Computed values

Ca3AuN (Pnma) by DFT-r2SCAN -> Vzz(Au) 3.11 ×10²¹ V/m², EFG asymmetry parameter η at the Au site 0.86, magnitude of e²qQ/h at the Au site 41.1 MHz, frequency of the uppermost Au NQR line 23.0 MHz